First-principles data

When B on Ga's site next to interstitial N in wurtzite GaN [P63mc] (charge +1, spin 1, about Cs symmetry, nucleus: N with 1 N at 1.27 Å and 2 Ga at 1.96 Å, part of the defect, 1.27 Å from the atom with the most spin) is calculated with r2SCAN on HSE06 geometries, the quadrupole coupling eQVzz/h of ¹⁴N is 1.05 MHz and the net spin on the atom (in its Voronoi cell) is 0.739 electrons.
When a P dopant on a N site (P_N) in beta-Si3N4 (charge -1, spin 1/2, on the N site with 3 Si at a mean 1.74 Å, about C1 symmetry, nucleus: N with 3 Si at 1.70 to 1.76 Å, 1.76 Å from the atom with the most spin) is calculated with r2SCAN on HSE06 geometries (remark: this charge is never the stable one), the quadrupole coupling eQVzz/h of ¹⁴N is -2.28 MHz and the net spin on the atom (in its Voronoi cell) is 0.055 electrons.
We ran r2SCAN on HSE06 geometries on P on Si's site next to interstitial H in Si2N2O [Cmc21] (charge -1, spin 1/2, about C1 symmetry, nucleus: N with 2 Si at 1.64 to 1.65 Å, 2.76 Å from the atom with the most spin) (remark: this charge is never the stable one) and found that its quadrupole coupling eQVzz/h of ¹⁴N is 1.02 MHz and its net spin on the atom (in its Voronoi cell) is 0.067 electrons.
We ran PBEsol on HSE06 geometries on an Al vacancy paired with a H interstitial defect (V_Al–H_i) in wurtzite AlN (charge -1, spin 1/2, about Cs symmetry, nucleus: N with 4 Al at 1.89 to 1.90 Å, 2.88 Å from the atom with the most spin) (remark: the sign means little, as η is near 1) and found that its quadrupole coupling eQVzz/h of ¹⁴N is 0.10 MHz.
We ran r2SCAN on HSE06 geometries on a B vacancy paired with a N vacancy (V_B–V_N) in c-BN (charge -1, spin 1/2, about Cs symmetry, nucleus: N with 3 B at 1.51 to 1.52 Å, with the most spin) and found that its quadrupole coupling eQVzz/h of ¹⁴N is 1.85 MHz and its net spin on the atom (in its Voronoi cell) is 0.572 electrons.
When a N dopant on an O site paired with a H interstitial defect (N_O–H_i) in zincite (ZnO) (charge +1, spin 1/2, about Cs symmetry, nucleus: N with 1 H at 1.03 Å and 3 Zn at 1.98 to 2.30 Å, part of the defect and with the most spin) is calculated with PBEsol on HSE06 geometries (remark: the sign means little, as η is near 1), the quadrupole coupling eQVzz/h of ¹⁴N is 2.42 MHz.